Calculated properties

GGA-PBEsol predicts that a neutral hydrogen interstitial (Hᵢ) in Al1 Ba3 O9 Sn2 [No. 164] (30 atoms per supercell, pure elements as reference) has a formation energy of -1.6 eV. HSE predicts that RbKZnSi [Amm2] has a hole mass (harmonic mean over directions) of 1.050 m_e. HSE predicts that the (001) surface of TiMoSi [Pnma] (4.0 Å film) (remark: doubtful: it includes the strain energy of another functional's geometry) has a surface energy of 2.8 J/m². HSE predicts that the (101) facet of In2 Ir1 [No. 140] (12.8 Å thick) (remark: doubtful: it includes the strain energy of another functional's geometry) has a surface energy of 0.9 J/m². HSE predicts that Ni2 Pd1 Pt3 Si6 [No. 25] has a formation energy of -0.6 eV per atom. HSE predicts that a neutral Na vacancy (next to 3 S and 3 Se) in Na2Nb2Se3S [P3m1] (32-atom cell, from the pure elements) (remark: doubtful: it includes the strain energy of another functional's geometry) has a formation energy of 1.3 eV. r²SCAN predicts that the (110) facet of Ag4 Cu1 Zn5 [No. 123] (8.4 Å thick) has a calculated band gap of 0.0 eV. PBEsol+SOC gives the (10-10) surface of K2AgVCl6 [P-3m1] (5.9 Å film) a work function of 4.5 eV. PET-OMat-S (machine-learned potential) predicts that Y4Zr4BiSb3 [Amm2] has a transverse speed of sound in a polycrystal of 2.368 km/s and an elastic Debye temperature of 266.3 K. optPBE-vdW predicts that a neutral Mn-on-Te antisite in CuMnTe2 [P-4m2] (32-atom cell, from the pure elements) (remark: doubtful: it includes the strain energy of another functional's geometry) has a formation energy of 2.4 eV. r²SCAN gives In4 Sc5 Zr1 [No. 123] a lattice constant a of 3.346 Å, a lattice constant c of 20.22 Å, a density of 5.686 g/cm³, a mean distance to the nearest neighbour of 3.103 Å and a shortest distance between two atoms of 3.090 Å. DFT-LDA predicts that a copper dopant on a mercury site (Cu_Hg) in Hg1 O1 [No. 15] (1/18 substitution) (remark: doubtful) has a net spin moment of the cell of 0.000 μB and a largest spin moment on one atom of 0.000 μB.